Calculated properties

DFT-r2SCAN run on amorphous In-Zn oxide (In:Zn = 2:1), In atom (bonded to 5 O; 3.90 Å from the defect) at interstitial H (charge +1; as a hydroxyl; nearest metals In at 2.6 Å, In at 2.6 Å, In at 2.7 Å, Zn at 2.8 Å and Zn at 2.9 Å) (remark: not checked against measurements; a learned potential made the glass; without the cell's charged background, about 0.2 eV higher per unit of positive charge; with the core hole its sign may differ) finished: ΔEB(In 1s, initial state) with respect to the pristine-film In average = -0.28 eV, In 1s BE shift (initial state only, same atom, defective minus pristine) = 0.10 eV
DFT-HSE06 run on interstitial H near the interface of SiO2 on the polar faces of 4H-SiC (model 3), 2.0 Å into the amorphous SiO2 from interface 2, the C face, (000-1), of 4H-SiC against SiO2, bonded to 1 C at charge +1, bonded to 1 C at charge -1 (remark: one site in one model; its rebonding leaves an atom further out short of a bond; the H stays a proton, with its electrons on the stack's own atoms) finished: spin-only total magnetic moment of the supercell, charge state 0 = 1 μ_B, shortest bond distance from the H atom, to a neighbouring O, charge state 0 = 0.961 Å, intrinsic atomic orbital (IAO) partial charge of H in charge state 0 = 0.41 e, highest Hirshfeld atomic spin density, on C, q = 0 = 0.60 μ_B
DD-PBE0 on HSE06 geometries run on theta-aluminum oxide (C2/m), Hf_Al-Si_Al complex, charge -1, spin 1/2, on the Al site with 4 O at a mean 1.77 Å and the Al site with 6 O at a mean 1.93 Å, about Cs symmetry, nucleus: O with 4 Al at 1.81 to 1.99 Å, 4.21 Å from the atom with the most spin, mean of 2 alike finished: isotropic hyperfine interaction with the oxygen-17 nucleus = -19.7 MHz, ¹⁷O dipolar hyperfine coupling T (A∥ = a_iso + 2T) = -1.93 MHz, ¹⁷O quadrupole coupling constant = -0.92 MHz, Voronoi spin population of the atom = 0.019 electrons
HSE06 on r2SCAN geometries run on amorphous In-Ga-Zn-O (In:Ga:Zn = 1:1:2), O atom (bonded to 2 In, 1 Ga and 1 Zn; 2.94 Å from the defect) at an O vacancy (charge +2; the missing O was bonded to 1 Ga and 3 Zn; nearest metals Zn at 2.2 Å, Zn at 2.3 Å, Zn at 2.3 Å, Ga at 2.7 Å and Zn at 3.2 Å) (remark: such values missed their lab check; a learned potential made the glass) finished: C_Q (e²qQ/h) of ¹⁷O = -3.40 MHz
DFT-r2SCAN run on amorphous InGaO_x (In/Ga = 1/2), O atom (bonded to 1 In and 2 Ga; 3.02 Å from the defect) at interstitial H (charge +1; as a hydroxyl; nearest metals Ga at 2.4 Å, In at 2.6 Å, In at 2.7 Å, In at 3.0 Å and Ga at 3.1 Å) (remark: not checked against measurements; a learned potential made the glass; without the cell's charged background, about 0.2 eV higher per unit of positive charge; with the core hole its sign may differ) finished: ΔEB(O 1s, initial state) with respect to the pristine-film O average = -0.38 eV, O 1s BE shift (initial state only, same atom, defective minus pristine) = 0.08 eV
LAK on r2SCAN geometries run on amorphous In-Ga-Zn-O (In:Ga:Zn = 1:3:6), Zn atom (bonded to 4 O; 3.86 Å from the defect) at an O vacancy holding one H (charge -1; as H on metal; the missing O was bonded to 2 Ga and 2 Zn; nearest metals Zn at 1.8 Å, Zn at 2.2 Å, Ga at 2.7 Å, Ga at 3.1 Å and Ga at 3.4 Å) (remark: such values missed their lab check; a learned potential made the glass; it may ionize in a larger cell; metals trap two of the electrons, and in HSE06 such forms are almost never as stable as charge +1) finished: ⁶⁷Zn quadrupole coupling constant (C_Q) = -27.3 MHz
ωB97X-D3(BJ) run on complex of TaH3(CH3O)2 with SiH3OCH3 formed when TaH2(CH3O)3 and SiH4 exchange ligands in the gas phase, spin multiplicity 1 finished: molar entropy at 298 K and 1 bar referenced to the isolated reactants = -146.2 J/(mol K), sum of Hirshfeld atomic charges Σq over the fragment from reactant 1 = -0.03 e
r2SCAN+rVV10//rev-vdW-DF2 run on SiH2CH3 adsorbate on a C54-type TiSi2(111) slab with Si termination and 1.7 preadsorbed C6H6 per nm², slab area 1.82 × 10⁻¹⁴ cm² per cell (remark: the same calculation in rev-vdW-DF2 missed its lab check on clean surfaces) finished: ΔEf (vs. CH4(g), SiH4(g), H2(g)) = -0.32 eV
LC-ωPBE-D3(BJ)/SMD//B3LYP-D4 run on aqueous oxidation of the Ge-Ge bond of Ge(OGeH3)(GeH3)2-GeH3 (a cluster model of germanium under its native oxide) by peracetic acid, multistep oxidation in 1 M etchant with 3 extra explicit solvent waters (remark: this method missed its lab check; the change with temperature is unreliable; ωB97M-V's barriers for Ge and SiGe are far above those from measured etch rates) finished: log10 of the Eyring rate constant per bond (s⁻¹) at 80 °C and 1 M etchant = -7.7
r2SCAN ΔSCF on r2SCAN+rVV10 geometries run on pristine Ir(111), Cl atom (bonded to Ir of the surface; one of 4 alike) of intact adsorbed SnCl4, adsorbed at an areal density of 0.98/nm² (remark: its lab check passed, but had no case like this; partly dissociated, with a bond stretched by over 18%; at best metastable, as a reacted form is lower) finished: EB(Cl 2p3/2) (EF = 0, calibrated to one experimental line) = 197.47 eV
transition-state theory on HSE06-D3(BJ)//r2SCAN+rVV10 run on bare InP(110) surface, reaction Mg(C5H5)2(g) → MgC5H5* + C5H5* (dissociative adsorption; MgC5H5 goes to the In atom and C5H5 to the P atom) at two top atoms that face each other across a trough (bare In and bare P), slab model with a 1.47 nm² lateral cell (remark: r2SCAN+rVV10 missed its lab check on barriers; a lower path may exist) finished: decadic logarithm of the kinetic constant in 1/s for an intermediate crossing the barrier at 400 °C = 1.8, decadic logarithm of the kinetic constant in 1/s for an intermediate crossing the barrier at 550 °C = 3.6, decadic logarithm of the kinetic constant in 1/s for an intermediate crossing the barrier at 700 °C = 4.9
HSE06 on r2SCAN geometries run on amorphous In-Ga-Zn-O (In:Ga:Zn = 10:1:1), O atom (bonded to 3 In and 1 Ga; 2.95 Å from the defect) at an O vacancy holding one H (charge +1; as H on metal; the missing O was bonded to 3 In and 1 Ga; nearest metals Ga at 1.8 Å, In at 2.2 Å, In at 2.5 Å, In at 2.8 Å and In at 3.6 Å) (remark: such values missed their lab check; a learned potential made the glass; the structure isn't a minimum in HSE06) finished: C_Q (e²qQ/h) of ¹⁷O = -2.87 MHz
DFT-r2SCAN run on amorphous In-Ga-Zn-O (In:Ga:Zn = 5:1:6), O atom (bonded to 1 In and 3 Zn at 1.91 to 2.06 Å), pristine structure from quench run 5 (remark: such values missed their lab check; a learned potential made the glass) finished: C_Q (e²qQ/h) of ¹⁷O = -2.14 MHz, electric field gradient asymmetry parameter = 0.88
DFT-r2SCAN run on cubic SrTiO3 (Pm-3m) doped with Y on 3.7% of the Sr sites (6.2×10²⁰ cm⁻³), neutral dopants in a periodic supercell, undoped r2SCAN lattice parameters, without SOC (remark: not checked against measurements; forms that distort the whole host were lower) finished: VBM shift upon doping, with host-core alignment = -0.023 eV, VBM spectral weight = 99 %, Y share of the VB edge = 0.1 %, doping-induced conduction band edge shift (aligned at the host cores) = 0.039 eV, unfolded spectral weight of the conduction band minimum = 100 %, Y-projected weight of the conduction-band edge = 0.2 %
r2SCAN+rVV10 run on WO3 in the amorphous state, reaction W-O + H2O → W-OH + H-O of one molecule with one W-O bond, one bond chosen as representative, 1.83 Å long, coordination 6 O at the attacked W and 2 W at the leaving O, angle at that O 112° (remark: a learned potential made the glass; other bonds change too; its cells are open ones, with large voids) finished: zero-point correction ΔE_ZPE for the intact molecule adjacent to the bond before reaction (vs. isolated molecule and pristine glass) = 0.10 eV
PBEsol ΔSCF on r2SCAN+rVV10 geometries run on hydroxylated wurtzite ZnO(0001) (5.6 bridging OH/nm²), I atom (bonded to Si) of intact adsorbed SiH2I2, adsorbed at an areal density of 0.92/nm² (remark: its lab check passed, but had no case like this; the slab has an unscreened polarization field; the slab's own field lowers the top's lines by roughly 0.2 eV against the substrate's; at best metastable, as a reacted form is lower; a bond of the surface opens) finished: BE(I 3d5/2) relative to E_vac of the surface prior to adsorption (single-line experimental calibration) = 623.34 eV
optB86b-vdW run on MoS2(1L)/Al2Se3(1L) stack (polar Al2Se3, α-In2Se3 prototype), MoS2 (2×2) rotated 30° on the four-coordinate face of the polar monolayer (√3×√3), the latter strained to match and polarized toward the interface (remark: not checked against measurements; sensitive to the choice of valence shells) finished: interlayer E_bind = 19.21 meV Å⁻², vertical distance between the nearest atomic planes of adjacent layers = 3.410 Å
DFT-HSE06 run on alpha-quartz GeO2 (P3121), Hf on Ge's site next to a vacancy of O, in its lowest form at each charge (remark: the pair may not be bound; its two charges lie on unlike sites or axes; not checked against measurements) finished: (+2/0) charge transition level above the VBM at -1.5% hydrostatic volume change = 3.318 eV, (+2/0) charge transition level above the VBM at +1.5% hydrostatic volume change = 3.304 eV, thermodynamic transition level ε(+2/0) relative to the valence band maximum under -2% biaxial strain in the (001) plane = 3.334 eV, thermodynamic transition level ε(+2/0) relative to the valence band maximum under +2% biaxial strain in the (001) plane = 3.254 eV, thermodynamic transition level (+2/0) relative to the valence band maximum, uniaxial stress along [100] giving -1% strain, energetically preferred orientation = 3.310 eV, thermodynamic transition level (+2/0) relative to the valence band maximum, uniaxial stress along [100] giving +1% strain, energetically preferred orientation = 3.292 eV
r2SCAN on HSE06 geometries run on wurtzite AlN (P63mc), Ti on Al's site next to interstitial H, charge -2, spin 1, about Cs symmetry, nucleus: Al with 4 N at 1.83 to 1.91 Å, 3.23 Å from the atom with the most spin, mean of 2 alike finished: ²⁷Al CQ = -5.03 MHz, Voronoi spin population of the atom = 0.005 electrons
DFT-r2SCAN run on amorphous InGaO_x (In/Ga = 2/1), In atom (with a share of the trapped electrons; neighbours O at 2.11, 2.12, 2.24 and 2.39 Å; nearest metal Ga at 2.65 Å; 3.33 Å from the defect) at interstitial H (charge -1; as a hydroxyl; nearest metals In at 2.4 Å, Ga at 2.4 Å, In at 2.6 Å, In at 2.6 Å and In at 3.1 Å) (remark: a learned potential made the glass; metals trap two of the electrons, and in HSE06 such forms are almost never as stable as charge +1; includes a lasting rearrangement of the glass) finished: change in atomic-sphere s occupancy Δns (same atom, with the defect minus without) = 0.11
HSE06 (partly with r2SCAN force constants) + T-matrix and Boltzmann transport run on diamond-cubic germanium, Te_Ge, 1 × 10²⁰ cm⁻³ defects in the +1 charge state, 1 unpaired electron each, excluding scattering by free carriers (remark: the same calculation in r2SCAN missed its lab check on dopants that give free carriers; leaves out scattering by the defect's spin or reorientation; from a small supercell, whose images affect the defect strongly) finished: lattice thermal conductivity κL at 300 K in the mass-only approximation for defect scattering = 56.1 W/(m·K), κ_lat at 300 K with the defect modeled as a pure force-constant perturbation = 44.5 W/(m·K)
DFT-HSE06 run on near-interface O vacancy in Al2SiO5/GaN(0001), 3.7 Å into the amorphous Al2SiO5 from interface 2, the N face, (000-1), of GaN against Al2SiO5, at a site bonded to 1 Al + 1 Si, Fermi level at the VBM of GaN, against O2 molecules (remark: one site in one model; includes a wider rearrangement of the stack; not converged with the cell's size; a lower structure may be missing; not checked against measurements) finished: defect formation energy in charge state +2 = -1.40 eV
DFT-HSE06 run on O interstitial near the amorphous Al2O3/amorphous InGaZnO4 interface, 3.0 Å from interface 2 on the amorphous InGaZnO4 side, bonds to 1 In, 1 O, 1 Zn in charge state 0 and to 1 Al, 2 In, 1 Zn in charge state -2 (remark: one site in one model) finished: spin-only total magnetic moment of the supercell, charge state 0 = 0.00 μ_B, shortest bond length of the O atom, to O, charge state 0 = 1.428 Å, intrinsic atomic orbital (IAO) partial charge of O in charge state 0 = -0.56 e
RPBE on r2SCAN+rVV10 geometries run on slab of hexagonal wurtzite Al0.86Sc0.14N(0001) in contact on both sides with the N-terminated surface of short-circuited WN(0001) electrodes, film thickness: 8 cation planes, alloy order: zigzag minority-cation chains, electrodes: NiAs-type WN strained to the film, interfaces: abrupt, single domain (remark: not checked against measurements; an electrode reconstructed) finished: internal electric field along the film normal (positive along the polarization) = 1.6 MV/cm